Computed values

Pb6SnSSe6 (R3m, #160) was studied in MACE-MPA-0 (machine-learned potential), where its energy of formation equals -0.55 eV/atom.
Mg3CoO6 (R-3, #148) was studied in PBEsol, where its energy of formation equals -1.84 eV/atom.
barium tin oxide (R-3m, #166) was studied in TPSS (remark: doubtful: it includes the strain energy of another functional's geometry), where its energy of formation equals -2.18 eV/atom.
TaNbWMo (F-43m) was studied in MS1, where its energy of formation equals -0.12 eV/atom.
MgTaRuCu (P4_222, #93) was studied in PBEsol, where its energy of formation equals -0.08 eV/atom.
Within BEEF-vdW, Hf2TiGe2 (P4/mbm) is found to have an energy of formation of -0.64 eV/atom.
Within r2SCAN, K5AuP2 (R-3m, #166) is found to have an energy of formation of -0.49 eV/atom.
Within LDA, Mg2Nb2O7 (C2/m, #12) (remark: doubtful: it includes the strain energy of another functional's geometry) is found to have an energy of formation of -3.05 eV/atom.
Within HSE06, Cs2Te5 (C2/m, #12) is found to have an energy of formation of -0.63 eV/atom.
Within PET-OMat-S (machine-learned potential), TaV3Ge8 (Immm, #71) is found to have an energy of formation of -0.11 eV/atom.
USnO4 (I4_1/amd, #141) was studied in HSE06 (remark: doubtful: it includes the strain energy of another functional's geometry), where its energy of formation equals -2.32 eV/atom.
DyPd5Ge2 (Immm) was studied in PET-OMat-S (machine-learned potential), where its energy of formation equals -0.66 eV/atom.
GeBi2S4 (I-4m2) was studied in PBEsol, where its energy of formation equals -0.26 eV/atom.
Within PBEsol, Mn4FePtNi4 (P4mm, #99) is found to have an energy of formation of 0.04 eV/atom.
Within r2SCAN, MnFe2Ge3 (Cmmm, #65) is found to have an energy of formation of -0.04 eV/atom.
Within PET-OMAD-S (machine-learned potential), MgHfPtZn (P42/mmc) is found to have an energy of formation of -0.60 eV/atom.